Simulation summary

| compound | space group | case | functional | remark | result |
|---|---|---|---|---|---|
| beta-Ga2O3 | C2/m | Li on Ga's site, charge -1, spin 1/2, on the Ga site with 4 O at a mean 1.84 Å, about Cs symmetry, nucleus: Ga with 4 O at 1.78 to 1.88 Å, 3.48 Å from the atom with the most spin, mean of 2 alike | HSE | the sign means little, as η is near 1 | quadrupole coupling eQVzz/h of ⁶⁹Ga 23.4 MHz; field-gradient asymmetry η 0.95 |
| wurtzite GaN | P63mc | Be on Ga's site next to Fe on Ga's site, charge 0, spin 3, about C1 symmetry, nucleus: Ga with 4 N at 1.94 to 1.96 Å, 3.22 Å from the atom with the most spin | r2SCAN on HSE06 geometries | a state with opposed spins is lower; not HSE06's ground state | quadrupole coupling eQVzz/h of ⁶⁹Ga 2.15 MHz; net spin on the atom (in its Voronoi cell) 0.011 electrons |
| magnesium monoxide | #225 | defect pair of a vacancy on the Mg sublattice and Mg-site Ga, charge 0, spin 1/2, about Cs symmetry, nucleus: Ga with 6 O at 1.95 to 2.13 Å, part of the defect, 4.6 Å from the atom with the most spin | PBEsol on HSE06 geometries | HSE06, which gave the structure, may spread the hole too far | quadrupole coupling eQVzz/h of ⁶⁹Ga -8.34 MHz; net spin on the atom (in its Voronoi cell) 0.000 electrons |
| monoclinic zirconium oxide | - | defect pair of Zr-site Ge and Zr-site Ga, charge 0, spin 1/2, about C1 symmetry, nucleus: Ga with 4 O at 1.89 to 1.94 Å, part of the defect, 2.46 Å from the atom with the most spin | DD-PBE0 on HSE06 geometries | a lower, rearranged state exists | quadrupole coupling eQVzz/h of ⁶⁹Ga 32.3 MHz; net spin on the atom (in its Voronoi cell) -0.009 electrons |
| sapphire (aluminium oxide) | - | defect pair of Al-site Mg and Al-site Ga, charge +1, spin 1, about C1 symmetry, nucleus: Ga with 6 O at 1.90 to 2.06 Å, part of the defect, 4.86 Å from the atom with the most spin | PBEsol on HSE06 geometries | - | quadrupole coupling eQVzz/h of ⁶⁹Ga 9.13 MHz; net spin on the atom (in its Voronoi cell) 0.002 electrons |
| rutile tin(IV) oxide | - | defect pair of Sn-site Zn and Sn-site Ga, charge -2, spin 1/2, about Cs symmetry, nucleus: Ga with 6 O at 1.93 to 2.09 Å, part of the defect, 2.09 Å from the atom with the most spin | PBEsol on HSE06 geometries | - | quadrupole coupling eQVzz/h of ⁶⁹Ga -6.14 MHz; net spin on the atom (in its Voronoi cell) -0.007 electrons |
| rutile (titanium(IV) oxide) | - | defect pair of a vacancy on the O sublattice and Ti-site Ga, charge +2, spin 1/2, about C1 symmetry, nucleus: Ga with 5 O at 1.84 to 2.02 Å, part of the defect, 2.02 Å from the atom with the most spin | DD-PBE0 on HSE06 geometries | - | quadrupole coupling eQVzz/h of ⁶⁹Ga 26.7 MHz; net spin on the atom (in its Voronoi cell) -0.008 electrons |
| indium gallium zinc oxide | #10 | Ga-site Rh, Ga and Zn ordered in rows, charge 0, spin 1, about Cs symmetry, nucleus: Ga with 5 O at 1.90 to 2.08 Å, 3.07 Å from the atom with the most spin | PBEsol on HSE06 geometries | - | quadrupole coupling eQVzz/h of ⁶⁹Ga 9.74 MHz; net spin on the atom (in its Voronoi cell) -0.002 electrons |